First-principles data

Formula & Space group & measured & Theory & Result \\
\hline
Ca(NH$_{2}$)$_{2}$ (calcium diamide) & P2$_{1}$/c & Ca(NH2)2 (anatase type, I41/amd): density = 1.74 g/cm³ (pycnometry) & r²SCAN+rVV10 & density ρ 1.82 g/cc; E$_{hull}$ (compound itself excluded from the hull) -83 meV/atom; cohesive energy 3.73 eV per atom \\
GeIrTe & Pbca & - & r²SCAN & density ρ 10.88 g/cc; cohesive energy 4.66 eV per atom \\
CaPdO$_{2}$ & C2/m & - & r²SCAN & density ρ 5.65 g/cc; E$_{hull}$ (compound itself excluded from the hull) 107 meV/atom; cohesive energy 4.82 eV per atom \\
titanium tin carbide MAX phase & - & density = 6.4 g/cm³ (theoretical density from lattice parameters) & r²SCAN & density ρ 6.31 g/cc; E$_{hull}$ (compound itself excluded from the hull) -40 meV/atom; cohesive energy 5.84 eV per atom; DOS at the Fermi level 0.43 per eV per atom \\
Rh$_{2}$VSn & I4/mmm & - & r²SCAN & density ρ 10.21 g/cc; E$_{hull}$ (compound itself excluded from the hull) -25 meV/atom; cohesive energy 5.16 eV per atom; DOS at the Fermi level 0.36 per eV per atom \\
ordered Hg$_{0.5}$Zn$_{0.5}$Se & I-42d & - & r²SCAN & density ρ 6.81 g/cc; E$_{hull}$ (compound itself excluded from the hull) 9 meV/atom; cohesive energy 2.29 eV per atom \\
LiCa$_{4}$Ni & C2/c & - & r²SCAN+rVV10 & density ρ 2.00 g/cc; E$_{hull}$ (compound itself excluded from the hull) 65 meV/atom; cohesive energy 2.54 eV per atom; DOS at the Fermi level 0.68 per eV per atom \\
Sr$_{2}$AuP & P2$_{1}$/m & - & r²SCAN+rVV10 & density ρ 6.09 g/cc; E$_{hull}$ (compound itself excluded from the hull) 35 meV/atom; cohesive energy 3.86 eV per atom \\
Sr2VCl6 & P321 & - & r²SCAN & density ρ 2.81 g/cc; E$_{hull}$ (compound itself excluded from the hull) 47 meV/atom; cohesive energy 4.21 eV per atom \\
ScInSe2 & R-3m & - & r²SCAN & density ρ 5.17 g/cc; E$_{hull}$ (compound itself excluded from the hull) 40 meV/atom; cohesive energy 4.23 eV per atom \\
SrZn$_{4}$ & Cmcm & - & r²SCAN & density ρ 5.79 g/cc; E$_{hull}$ (compound itself excluded from the hull) 16 meV/atom; cohesive energy 1.77 eV per atom; DOS at the Fermi level 0.50 per eV per atom \\
YRh$_{3}$B$_{2}$ & P6/mmm & - & r²SCAN & density ρ 8.87 g/cc; E$_{hull}$ (compound itself excluded from the hull) 2 meV/atom; cohesive energy 6.24 eV per atom; DOS at the Fermi level 0.36 per eV per atom \\